DFT results

## the reaction C2H4* → CH2CH* + H* on Mo(110) precovered with 8.0 O per nm², 1.12 nm² cell
rev-vdW-DF2 results
remark: this method missed its lab check on clean surfaces' barriers; the layer rearranges into a higher form than its reference, and a lower one may exist
activation barrier from the adsorbed reactant: 0.74 eV
reverse activation barrier from the separately adsorbed products: 0.63 eV
energy of the transition state less that on the clean surface, both relative to the gas: 0.81 eV

## reaction Ru(PhEt)(chd)* → Ru(PhEt)* + chd* on Ru(0001) precovered with 7.5 NH per nm², 1.59 nm² cell, PhEt: ethylbenzene, chd: 1,3-cyclohexadiene
optB88-vdW//rev-vdW-DF2 results
remark: the same calculation in rev-vdW-DF2 missed its lab check on clean surfaces' barriers; DFT didn't follow the whole path
activation barrier from the adsorbed reactant: 2.04 eV
energy of the transition state relative to the gas-phase reactant: 0.82 eV